Calculated properties

sapphire (Al₂O₃), Ge-on-Al substitution, total spin moment of 1 μB in the -2 charge state and 0 μB in the -3 charge state by DD-r2SCAN (remark: one charge is never the lowest (negative U); such values missed their lab check) -> Franck-Condon photoionization energy for electron release from charge -3 2.97 eV, vertical emission energy for radiative hole capture at charge state -3 7.18 eV
cubic ZrN (Fm3̄m, no. 225), He diffusing interstitially, highest-energy TS for 3D migration, He coordination: 2 Zr + 2 N by r2SCAN -> partial charge on helium from Bader analysis -0.11 e, V_Bader(He) 3.6 Å³
Si₃H₈* → SiH₃SiH₂SiH₂* + H* step on Ni/Si-terminated NiSi(111) carrying 0.6 preadsorbed 1,4-diisopropyl-1,4-diazabutadiene (iPr-dad) ligands per nm², 1.54 nm² cell, iPr-dad: 1,4-diisopropyl-1,4-diazabutadiene by harmonic transition-state theory on r2SCAN+rVV10//rev-vdW-DF2 (remark: the same calculation in rev-vdW-DF2 missed its lab check on clean surfaces' barriers; getting through the layer probably has a higher barrier; no saddle, as the path falls straight to the products) -> common logarithm of the rate constant of the back reaction in s⁻¹ per site, at 300 °C and unit coverages 1.0, base-10 logarithm of the reaction probability per incident gas molecule at 300 °C, if not blocked by the layer 0.0
fluorinated monoclinic HfO2(001), with 7.6 bridging F per nm², C atom (bonded to 2 H, C and Zn, and to Hf of the surface) of intact adsorbed ZnEt2, coverage 0.95 per nm² by r2SCAN ΔSCF on r2SCAN+rVV10 geometries (remark: not checked against measurements; one of several forms of this termination; the surface is metastable, as it has a lower form) -> C 1s core-level shift vs. C bonded to 2 H, C and Zn in gas-phase ZnEt2 -0.18 eV, C 1s CLS initial-state part vs C with 2 H, C and Zn neighbours in gaseous DEZn 1.09 eV, final-state (screening) part of the C 1s shift (relative to C bonded to 2 H, C and Zn in gaseous ZnEt2) -1.27 eV
Ge(100)-(2×1), with one F on each dimer atom, etch step (*Ge)2(*GeF)GeF + HCl(g) → (*Ge)2GeClF + *GeHF (HCl breaking the Ge-Ge dimer bond), 1.28 nm² cell by r2SCAN+rVV10 -> equilibrium length of the product's new Ge-Cl bond 2.15 Å, equilibrium length of the product's new Ge-H bond 1.52 Å
protonolysis reaction B(CH₃)₂(OCH₃)(g) + CH₃OH(g) → B(CH₃)(OCH₃)₂(g) + CH₄(g) by ωB97X-D3(BJ) -> activation entropy at 298 K and 1 bar relative to the separated reactants on the singlet surface -176.2 J/(mol K), zero-point energy correction to the activation enthalpy from separated reactants (singlet pathway) -3.3 kJ/mol
amorphous oxide with a metal composition of In:Ga:Zn = 3:2:1, O atom (bonded to 1 In and 2 Ga; 2.65 Å from the defect) at an O vacancy holding one H (charge -1; as H on metal; the missing O was bonded to 2 In and 2 Ga; nearest metals Ga at 1.7 Å, Ga at 1.9 Å, In at 2.9 Å, In at 3.4 Å and In at 3.4 Å) by LAK on r2SCAN geometries (remark: such values missed their lab check; a learned potential made the glass; it may ionize in a larger cell; metals trap two of the electrons, and in HSE06 such forms are almost never as stable as charge +1; includes a lasting rearrangement of the glass) -> ¹⁷O QCC (C_Q) 4.40 MHz
Si(GeH₃)(OH)₂-GeH₃ cluster model of SiGe at the second transition state of Si–Ge cleavage by F⁻(aq), 2 further explicit waters, etchant at 1 mol/L, associative path; at this point: Si-Ge breaks by B3LYP-D4/C-PCM -> Si–Ge_LG distance (LG: leaving group) 3.102 Å, imag. freq. (abs. value) 76 cm^-1
rutile SnO2 (P42/mnm), Ga on Sn's site next to Sb on Sn's site, in its lowest form at each charge by DD-r2SCAN (remark: not checked against measurements) -> lowest principal elastic dipole moment at charge 0 (positive sign: defect expands the lattice) -13.8 eV, middle principal value of the elastic dipole tensor P_ij at q = 0 (positive = expands the crystal) -11.5 eV, largest principal value of the elastic dipole tensor in charge state 0 (positive for lattice expansion) -7.7 eV
reduced-density amorphous InGaZnO₄ (ρ = 4.75 g cm⁻³), In atom (bonded to 4 O and 1 H; to 5 O without the defect; 1.89 Å from the defect) at two interstitial H from a split H2 (charge 0; as one H on metal and a hydroxyl; the metals nearest to either H are Zn at 1.9 Å, In at 1.9 Å, Ga at 2.4 Å, In at 2.5 Å and Zn at 3.2 Å) by r2SCAN (remark: such values missed their lab check, which had only other elements; a learned potential made the glass) -> indium-115 quadrupolar coupling C_Q 49 MHz, electric field gradient asymmetry parameter 0.60
amorphous Ga-Zn oxide (Ga:Zn = 2:1), Ga atom (bonded to 4 O at 1.82 to 1.93 Å), defect-free, quenched sample 4 by r2SCAN (remark: such values missed their lab check; a learned potential made the glass) -> C_Q (e²qQ/h) of ⁷¹Ga -23.1 MHz, electric field gradient asymmetry parameter 0.62
polar orthorhombic (Pca21) Hf₀.₅Zr₀.₅O₂ with Ba on 3.12% of the cation sites and compensating vacancies on 1.56% of the O sites, on a (001) polar-phase template at -2% epitaxial strain, in its own energetically favored orientation, one Zr₁₆Hf₁₅BaO₆₃ quasirandom configuration by HSE06 on r2SCAN+rVV10 geometries (remark: not checked against measurements) -> energy relative to the polar orthorhombic Pca2_1 film -26.4 meV per formula unit
amorphous Ga2O3, Ga atom (bonded to 5 O at 1.89 to 2.01 Å), defect-free, quenched sample 5 by HSE06 on r2SCAN geometries (remark: such values missed their lab check; a learned potential made the glass) -> C_Q (e²qQ/h) of ⁷¹Ga 6.5 MHz
WOF₄(a) → WF₄(a) + O(a) on Si-terminated t-WSi₂(112) predosed to a coverage of 5.6 I atoms/nm², slab cell with a surface area of 1.24 nm² by RPBE//rev-vdW-DF2 (remark: the surface itself rearranges; the layer has a lower arrangement that the search missed; the layer rearranges into a higher form than its reference, and a lower one may exist; may include a further rebuilding of the surface; DFT didn't follow the whole path; the reactant is unbound in this method, so this means little) -> transition-state energy relative to the adsorbed reactant 3.87 eV
GaAs, B-O pair (B(Ga)–O(As)), charge +1, Cs symmetry, atom: the defect's O, with 1 B and 1 Ga as neighbours by r2SCAN (remark: the structure may be metastable in r2SCAN) -> highest single-atom vibrational wavenumber with all other atoms frozen 855 cm^-1, ν̃_E (intermediate-stiffness axis, all other atoms fixed) 324 cm^-1, single-atom vibrational frequency in the softest direction with all other atoms frozen 254 cm^-1
W at the Ir(111)/TaN(0001) coincidence interface with Ta-terminated WC-type TaN, areal solute density 1/1.02 nm⁻², commensurate 16:13 surface cells, θ = 13.9°, ε(TaN) = 2.7%, 2.7% by r2SCAN (remark: this method missed its lab check; an idealized interface, with no sites tried inside the TaN; the host has moments that may be an artifact; the conductor would break within itself first) -> Rice-Wang strengthening energy per solute atom (positive = strengthening, negative = embrittling), solute remaining on the TaN surface 2.57 eV, change in work of separation per unit area, solute on the TaN fracture surface 0.40 J/m2